NbAg2Cu (space group P4/mmm), keeping the NbRu2Cu lattice
functional: HISS
DOS within ~0.2 eV of E_F: 0.368 states/eV per atom
DOS spin polarization near E_F: -45.93 %
maximum spin magnetic moment on a single atom: 1.909 Bohr magnetons

Cd3TiRh4 (space group P4/mmm)
functional: HSE
DOS within ~0.2 eV of E_F: 0.340 states/eV per atom

PtAg3 (space group Pm-3m), +2% biaxial strain parallel to (111)
functional: r²SCAN
DOS within ~0.2 eV of E_F: 0.273 states/eV per atom
E_strain: 8.268 meV per atom
⟨σ_∥⟩ (tension positive): 3.760 GPa

CaLaIr (space group P3m1), keeping the SrLaIr lattice
functional: LDA+SOC
DOS within ~0.2 eV of E_F: 0.550 states/eV per atom
Fermi velocity averaged over the Fermi surface: 3.107 10⁵ m/s

ZnTl2 (space group I4/mcm), on the lattice of ZnIn2
functional: HSE12s+SOC
DOS within ~0.2 eV of E_F: 0.336 states/eV per atom

TaTiSi2 (space group Pmn2_1), keeping the ZrTiSi2 lattice
functional: r²SCAN
DOS within ~0.2 eV of E_F: 0.535 states/eV per atom

Rh3Cu (space group P4/mmm)
functional: HSE
DOS within ~0.2 eV of E_F: 0.709 states/eV per atom
Fermi velocity averaged over the Fermi surface: 5.039 10⁵ m/s

ZrVZn (space group P4/nmm), under an applied pressure of 2.5 GPa
functional: HSE
DOS within ~0.2 eV of E_F: 0.669 states/eV per atom

VCrPt4 (space group Pmmm), +3% uniaxial deformation along [010], cell otherwise fixed
functional: AM05
DOS within ~0.2 eV of E_F: 0.905 states/eV per atom
DOS spin polarization near E_F: 17.70 %
maximum spin magnetic moment on a single atom: 1.879 Bohr magnetons

SrLaAg2Ga2 (space group P-3m1)
functional: GGA-PBEsol
DOS within ~0.2 eV of E_F: 0.838 states/eV per atom
G_VRH: 18.88 GPa
isotropic Young's modulus in the Voigt–Reuss–Hill (VRH) scheme: 50.00 GPa
elastic stiffness coefficient c11: 98.33 GPa
elastic stiffness coefficient c12: 42.07 GPa
elastic stiffness coefficient c13: 35.96 GPa

LaZrCu2Sb2 (space group P-3m1)
functional: BEEF-vdW
remark: doubtful: the average over energy may be far from the value at the Fermi level itself, and can even change the other way
DOS within ~0.2 eV of E_F: 0.487 states/eV per atom

Ga7Al (space group P-6m2)
functional: HSE
DOS within ~0.2 eV of E_F: 0.377 states/eV per atom

Cu2In (space group I4/mmm)
functional: PBEsol+D3
DOS within ~0.2 eV of E_F: 0.235 states/eV per atom
Fermi velocity averaged over the Fermi surface: 11.71 10⁵ m/s

Ni2B (space group I4/mcm), +2.4% uniaxial strain along [001]
functional: rev-vdW-DF2
DOS within ~0.2 eV of E_F: 0.585 states/eV per atom

MgY3C (space group Pm-3m)
functional: HSE
DOS within ~0.2 eV of E_F: 0.748 states/eV per atom

ZrVNi2Ge4 (space group P4mm)
functional: HSE
DOS within ~0.2 eV of E_F: 0.331 states/eV per atom
DOS spin polarization near E_F: 14.90 %
maximum spin magnetic moment on a single atom: 1.873 Bohr magnetons

TiCu3Zn4 (space group P4/mmm)
functional: MS-PBEl
DOS within ~0.2 eV of E_F: 0.496 states/eV per atom

SrMgPtGe2 (space group I-4m2), +2.25% biaxial strain parallel to (001), zero out-of-plane strain
functional: BEEF-vdW
DOS within ~0.2 eV of E_F: 0.387 states/eV per atom
E_strain: 8.477 meV per atom
⟨σ_∥⟩ (tension positive): 2.778 GPa

PtCd3 (space group Pmmm)
functional: HSE
DOS within ~0.2 eV of E_F: 0.255 states/eV per atom
Fermi velocity averaged over the Fermi surface: 12.54 10⁵ m/s

HfTi3CN2 (space group Imm2)
functional: GGA-PBEsol
DOS within ~0.2 eV of E_F: 0.698 states/eV per atom
G_VRH: 125.2 GPa
isotropic Young's modulus in the Voigt–Reuss–Hill (VRH) scheme: 317.3 GPa
isotropic Poisson ratio (VRH): 0.267
longitudinal sound velocity v_l (polycrystalline): 7.283 km s⁻¹
isotropic aggregate V_S: 4.104 km s⁻¹

GaAuBi2 (space group R3m), at 1.5 GPa
functional: r2SCAN-L
DOS within ~0.2 eV of E_F: 0.516 states/eV per atom
Fermi velocity averaged over the Fermi surface: 5.849 10⁵ m/s

CdY2Ag (space group P4/mmm), +1.2% biaxial strain in the (001) plane
functional: optB86b-vdW
DOS within ~0.2 eV of E_F: 0.966 states/eV per atom
Fermi velocity averaged over the Fermi surface: 2.896 10⁵ m/s
E_strain: 1.593 meV per atom
⟨σ_∥⟩ (tension positive): 1.050 GPa

corundum-type vanadium trioxide (space group R-3c)
functional: PBEsol+U
DOS within ~0.2 eV of E_F: 0.061 states/eV per atom
DOS spin polarization near E_F: 100 %
maximum spin magnetic moment on a single atom: 1.928 Bohr magnetons
experimental value: ordered moment = 1.2 μB (for V)

SrAu2Al (space group R-3m)
functional: MS-PBEl
DOS within ~0.2 eV of E_F: 0.435 states/eV per atom
Fermi velocity averaged over the Fermi surface: 7.777 10⁵ m/s